First-principles data

| crystal | space group | system | theory | result |
|---|---|---|---|---|
| GdO₄V | I4₁/amd, no. 141 | - | r²SCAN+U | E_f(V_O) at the surface 4.69 eV |
| Al₇Ta₄Ti₂ | R-3m, no. 166 | - | r2SCAN meta-GGA | bulk elastic modulus 147 GPa |
| Li3Ca2 | R-3m | (0001) surface | r2SCAN meta-GGA | r2SCAN molecular adsorption energy of NH₃ -0.82 eV |
| Y13Mg2 | C2/m | - | r2SCAN meta-GGA | magnetic moment per atom 0.00 μ_B/atom |